First-principles data

- 4H-CSi, oxygen-hydrogen pair (O_i–H_i), 4H polytype, charge +1, Cs symmetry, local vibrational mode: the 3rd highest of 7, mainly a stretch of C-O: HSE06 at r2SCAN's lattice harmonic vibrational frequency 1203 cm⁻¹
- 6-atom Sb cluster on the bare (001) surface of tetragonal, β-Mo2N-type W2N, most stable isomer not lying flat on the surface: DFT-PBEsol (remark: the surface is metastable, as it has a lower form) minimum Sb–Sb distance within the cluster 2.74 angstrom, shortest distance to a surface W atom 2.82 angstrom, net atomic charge summed over the cluster, Bader method -1.03 e, μ_spin(cluster), Hirshfeld 0.0 Bohr magnetons, adhesion energy from a single-point free-cluster reference at the supported geometry (positive if bound) 16.05 eV
- a free-standing (001) film of 6 cation layers cut from polar orthorhombic (Pca21) Hf0.5Zr0.5O2, polar axis c, Hf and Zr in alternate planes, at +3% biaxial strain, with 1 × (OH⁻ added on the positive face and H⁺ added on the negative face) per 28 Å² cell: HSE06 on r2SCAN+rVV10 geometries (remark: not checked against measurements; sensitive to the arrangement of H; the k-mesh can miss a band edge) χ (bulk CBM, P⁺ surface) 1.92 eV, χ (bulk CBM, P⁻ surface) 1.16 eV
- sphalerite-type GaN with Mg and Nb occupying 8.33% and 4.17% of the cation sublattice, respectively, fully relaxed, single Ga42Mg4Nb2N48 SQS: DFT-r2SCAN (remark: the same calculation in HSE06 missed its lab check) calculated bandgap energy (counting any defect levels) 1.71 eV